## Si(001)-(2×1):Cl, reaction SiH4(g) + Cl* → SiH3* + HCl(g) (exchange with a surface group; the two bonds swap partners) at a surface Ge atom next to Si, 2.36 nm² simulation cell
HSE06-D3(BJ)//r²SCAN+rVV10 results
remark: not checked against measurements; a higher saddle may lie on the way; other bonds change too; the saddle covers only a later part of the step; the saddle covers only part of the step
reverse barrier (from the adsorbed products): 1.19 eV